Computed values

| Crystal | System | Functional | Remark | Result |
|---|---|---|---|---|
| first intermediate (INT1) of the Hf(OH)₃-OHf(OH)₃ + HF₂⁻ reaction in water (Hf–O bond cleavage, cluster model of HfO₂) | 4 further explicit waters, etchant at 1 mol/L, a path on which the metal first binds the new group; at this point: with the bond whole and a new group other than water on the metal | ωB97M-V/SMD//B3LYP-D4 | - | Hf–O(leaving group) Wiberg bond index 0.50; IAO net charge q(Hf) of the central atom 1.78 e; IAO charge on the leaving O -0.82 e; Wiberg bond index of the newly formed Hf–F bond 0.66 |
| TS1 for Hf-O cleavage of HfF₃-OHf(OH)₃ (HfO₂ cluster model) by aqueous F⁻ | 3 further explicit waters, etchant at 1 mol/L, a path on which the metal first binds the new group; at this point: Hf-F forms | ωB97M-V/SMD//B3LYP-D4 | - | Hf–O(leaving group) Wiberg bond index 0.53; IAO net charge q(Hf) of the central atom 1.90 e; IAO charge on the leaving O -0.82 e; Hf-F Wiberg bond order (forming bond) 0.05 |
| the second transition state in the aqueous cleavage of the Hf-O bond of Hf(OH)F2-OHf(OH)3 (a cluster model of HfO2) by HCl | 3 further explicit waters, etchant at 1 mol/L, its parts already together, a path on which the metal first binds the new group; at this point: Hf-O breaks | ωB97M-V/SMD//B3LYP-D4 | - | Hf–O(leaving group) Wiberg bond index 0.06; IAO net charge q(Hf) of the central atom 1.79 e; IAO charge on the leaving O -0.85 e |
| the transition state in the aqueous cleavage of the Hf-O bond of Hf(OH)3-OHf(OH)3 (a cluster model of HfO2) by OH⁻ | 6 further explicit waters, etchant at 1 mol/L, hydrolysis; at this point: Hf-O breaks | ωB97M-V/SMD//B3LYP-D4 | - | Hf–O(leaving group) Wiberg bond index 0.10; IAO net charge q(Hf) of the central atom 1.71 e; IAO charge on the leaving O -0.85 e |
| third TS in the Hf-O bond-breaking reaction between HF₂⁻(aq) and the HfO₂ model cluster HfF₃-OHf(OH)₃ | 3 further explicit waters, etchant at 1 mol/L, a path on which the metal first binds the new group; at this point: Hf-O breaks | ωB97M-V/SMD//B3LYP-D4 | - | Hf–O(leaving group) Wiberg bond index 0.15; IAO net charge q(Hf) of the central atom 1.88 e; IAO charge on the leaving O -0.85 e |
| intermediate in the aqueous cleavage of the Hf-O bond of Hf(OH)3-OY(OH)2(H2O) (a cluster model of doped or mixed HfO2) by HF | 3 further explicit waters, etchant at 1 mol/L, a path on which the metal first binds the new group; at this point: with the bond whole and a new group other than water on the metal | ωB97M-V/SMD//B3LYP-D4 | a structure keeps a stray imaginary mode | Hf–O(leaving group) Wiberg bond index 0.51 |